According to r2SCAN+rVV10, In₂₂.₈Al₈.₉Zr₆.₉O₆₁.₄ glass (remark: a learned potential made the glass) has a density of 5.781 g/cc, a Young's modulus of elasticity of 105 GPa, an average coordination number of the cations of 5.44, a bond length (mean) of 2.077 Å and a formation energy of -2.47 eV/atom.

According to r2SCAN+rVV10, Zr₁₈Si₁₁.₇Hf₃.₇O₆₆.₇ glass (remark: a learned potential made the glass) has a density of 4.852 g/cc, a Young's modulus of elasticity of 109 GPa, an average coordination number of the cations of 5.58, a bond length (mean) of 2.000 Å and a formation energy of -3.39 eV/atom.

At the r2SCAN+rVV10 level, gallium-germanium-tellurium-selenium glass (7 at.% Ga, 10 at.% Ge, 53 at.% Te and 30 at.% Se) (remark: a learned potential made the glass) shows a density of 5.130 g/cc, a Young's modulus of elasticity of 18.4 GPa, an average coordination number Z of 2.50, a bond length (mean) of 2.601 Å and a formation energy of -0.0792 eV/atom.

At the r2SCAN+rVV10 level, germanium-tellurium-selenium-sulfur glass (47 at.% Ge, 29 at.% Te, 15 at.% Se and 9 at.% S) (remark: a learned potential made the glass) shows a density of 4.991 g/cc, a Young's modulus of elasticity of 27.9 GPa, an average coordination number Z of 2.93, a bond length (mean) of 2.574 Å and a formation energy of -0.0362 eV/atom.

At the r2SCAN meta-GGA level, glassy iron-zirconium-nickel-tungsten (59 at.% Fe, 19 at.% Zr, 14 at.% Ni and 8 at.% W) (remark: a learned potential made the glass) shows a density of 8.653 g/cc, an average coordination number Z of 12.4, a bond length (mean) of 2.714 Å and a formation energy of 0.0761 eV/atom.

According to r2SCAN+rVV10, Hf₂₁.₄Mg₁₅.₅La₁.₉O₆₁.₂ glass (remark: a learned potential made the glass) has a density of 7.316 g/cc, a Young's modulus of elasticity of 130 GPa, an average coordination number of the cations of 5.73, a bond length (mean) of 2.097 Å and a formation energy of -3.46 eV/atom.

At the r2SCAN+rVV10 level, Zn₂₃.₇Al₁₀.₇In₁₀.₃O₅₅.₃ glass (remark: a learned potential made the glass) shows a density of 5.298 g/cc, a Young's modulus of elasticity of 103 GPa, an average coordination number of the cations of 4.56, a bond length (mean) of 1.989 Å and a formation energy of -2.04 eV/atom.

According to r2SCAN+rVV10, Si₃₁.₂B₃.₉O₅₈.₄N₆.₅ glass (remark: a learned potential made the glass) has a density of 2.299 g/cc, a Young's modulus of elasticity of 79.6 GPa, an average coordination number of the cations of 3.88, a bond length (mean) of 1.615 Å and a formation energy of -2.69 eV/atom.

According to r2SCAN+rVV10, amorphous Hf62Nb38 oxide (remark: a learned potential made the glass) has a density of 7.280 g/cc, a Young's modulus of elasticity of 120 GPa, an average coordination number of the cations of 6.21, a bond length (mean) of 2.063 Å and a formation energy of -3.36 eV/atom.

According to a learned potential, amorphous Mg50Si50 oxynitride with 28% N has a density of 2.792 g/cc, a total atom concentration of 83.73 atoms/nm³ and an average coordination number of the cations of 4.399.

At the r2SCAN+rVV10 level, Sn₂₁Zn₈.₆In₇.₉O₆₂.₅ glass (remark: a learned potential made the glass) shows a density of 6.418 g/cc, a Young's modulus of elasticity of 113 GPa, an average coordination number of the cations of 5.44, a bond length (mean) of 2.074 Å and a formation energy of -1.72 eV/atom.

According to r2SCAN+rVV10, Ta₁₃.₁La₁₀.₂Hf₉.₅O₆₇.₂ glass (remark: a learned potential made the glass) has a density of 7.900 g/cc, a Young's modulus of elasticity of 108 GPa, an average coordination number of the cations of 6.50, a bond length (mean) of 2.208 Å and a formation energy of -3.49 eV/atom.